{"formula": "YMn6SnGe5", "sg": "P-6m2", "xc": "MACE-MPA-0 (machine-learned potential)", "transverse acoustic velocity vT in polycrystalline form [km s⁻¹]": 3.210, "θD from the mean sound velocity [K]": 425.3}
{"formula": "rock salt PbS (001) surface", "sg": "Fm-3m", "case": "d_slab = 17.5 Å", "xc": "HSE06@PBE", "EA [eV]": 3.26, "experimental value": "PbS (Fm-3m): electron affinity 4.6 eV (300 K)"}
{"formula": "Zr5CN4 (100) surface", "sg": "C2/m", "case": "d_slab = 14.0 Å", "xc": "GGA-PBEsol", "WF [eV]": 3.73}
{"formula": "Hf6S10TeSe", "case": "atomically thin sheet", "xc": "LDA", "remark": "doubtful: it includes the strain energy of another functional's geometry", "mixing enthalpy ΔH_mix with respect to Hf3S5Se and Hf3S5Te in the same 2D structure [meV/atom]": -0.202}
{"formula": "InGaSe2", "sg": "P4/mmm", "case": "(110) surface, 5.8 Å film", "xc": "vdW-DF-C09", "WF [eV]": 4.62}
{"formula": "fcc Ti", "case": "H_i^{0}, 36 atoms per supercell, pure elements as reference", "xc": "MACE-MPA-0 (machine-learned potential)", "defect formation enthalpy ΔHf [eV]": -0.73}
{"formula": "Ta2V3CN4 (110) surface", "sg": "I4/mmm", "case": "d_slab = 6.3 Å", "xc": "GGA-PBEsol", "density of states within about 0.2 eV of the Fermi energy [states/eV per atom]": 0.657}
{"formula": "ordered GeS0.5Se0.5", "sg": "Pmc21", "case": "atomically thin sheet, number of layers: 2", "xc": "rev-vdW-DF2", "cleaving energy [J m⁻²]": 0.53}
{"formula": "Si2CGe (100) surface", "sg": "Pmn21", "case": "d_slab = 8.4 Å", "xc": "GGA-PBE", "EA [eV]": 4.54}
{"formula": "β-ZrNBr", "case": "atomically thin sheet, number of layers: 2", "xc": "LDA", "IP [eV]": 6.42}
{"formula": "TlAuP2", "sg": "R3m", "xc": "GGA-PBEsol", "density of states within about 0.2 eV of the Fermi energy [states/eV per atom]": 0.605, "Fermi velocity averaged over the Fermi surface [10⁵ m/s]": 5.959}
{"formula": "ordered Cd0.5Hg0.5Te (11-20) surface", "sg": "P3m1", "case": "d_slab = 4.6 Å", "xc": "LDA", "IP [eV]": 5.59}